[HISS] Si on Ga's site near the interface of Al2O3 on cation-terminated In0.5Ga0.5As(001), 3.7 Å into the In0.5Ga0.5As from interface 1, the upper cation-terminated (001) face of In0.5Ga0.5As against Al2O3 (remark: one site in one model; one charge is only metastable; includes a wider rearrangement of the stack; the same calculation in HSE06 missed its lab check): Fermi level position above the In0.5Ga0.5As VBM where the stable charge state changes between +1 and 0 = 1.56 eV, Fermi level position above the In0.5Ga0.5As VBM where the stable charge state changes between +1 and -1 = 1.40 eV, Fermi level position above the In0.5Ga0.5As VBM where the stable charge state changes between 0 and -1 = 1.24 eV